C22H22CoN4O6 (P-1) / r2SCAN+rVV10 / elastic stiffness constant C44 8.7 GPa / elastic stiffness constant C55 12.0 GPa / elastic stiffness constant C66 4.0 GPa / elastic stiffness constant C14 -1.3 GPa / elastic stiffness constant C15 5.6 GPa / elastic stiffness constant C16 -2.9 GPa
monoclinic PdSb4 (No. 14) / r2SCAN+rVV10 / R at λ = 450 nm 55 % / R at λ = 550 nm 55 % / R at λ = 633 nm 57 % / R at λ = 650 nm 57 %
Er3Pt2Ga9 (Immm) / DFT (r2SCAN) / rigidity modulus 59.4 GPa / Young's modulus 149 GPa / Poisson coefficient 0.26 / ρ 10 g/cm^3 / bulk modulus under hydrostatic loading 101 GPa / universal anisotropy factor AU 0.48
orthorhombic Sc2ZrAu4Zn2 (No. 38) / DFT (r2SCAN) / absorption cross section per unit volume of a small sphere in water from 400 to 700 nm 18 μm²/μm³ / absorption cross section per unit volume of a small sphere in water from 700 to 1350 nm 5.8 μm²/μm³
tetragonal BaLa2MgRu (No. 123) / DFT (r2SCAN) / Im ε_inter at ħω = 3 eV 9.6 / Im ε_inter at ħω = 5 eV 5.4
Cu2CdSn3S8 (R-3m) / DFT (r2SCAN) / E(VB) − E(VB−1) 0.00 eV
cubic La2AuIn (No. 225) / DFT (r2SCAN) / rigidity modulus 13.9 GPa / Young's modulus 38.6 GPa / Poisson coefficient 0.39 / ρ 8.35 g/cm^3 / bulk modulus under hydrostatic loading 57.2 GPa / universal anisotropy factor AU 0.23
tetragonal Y4RhZn3 (No. 123) / DFT (r2SCAN) / unscreened plasma energy of the conduction electrons 4.22 eV / minimum unscreened plasma energy over polarizations 3.41 eV / lowest plasmon energy 12.69 eV / Q_LSP (−ε′/ε″) at 633 nm 0.22 / solar absorptance αs (opaque) 45 % / visible light transmittance of a 10 nm film 35 %
LiMnPaS4 (Imma) / hybrid DFT (HSE06) / computed electronic band gap 2.00 eV
orthorhombic Pd3Cu2Au3 (No. 47) / DFT (r2SCAN) / n(Pd 4d) per atom summed over filled states 9.5 / occupied Pd 4d band centre relative to EF -2.30 eV / n(Cu 3d) per atom summed over filled states 9.8 / occupied Cu 3d band centre relative to EF -2.09 eV / n(Au 5d) per atom summed over filled states 9.7 / occupied Au 5d band centre relative to EF -4.28 eV
monoclinic Rb2Sc2ZrTe6 (No. 12) / hybrid DFT (HSE06) / computed smallest direct band-gap energy Eg,dir 1.52 eV / computed band gap including spin-orbit coupling 0.68 eV / computed min. direct gap (incl. SOC) 1.17 eV
NaLi2LaP2 (P-3m1) / DFT (r2SCAN) / valence-band hole effective mass within the ab plane 1.8 m_e / effective hole mass along the crystallographic c axis 0.26 m_e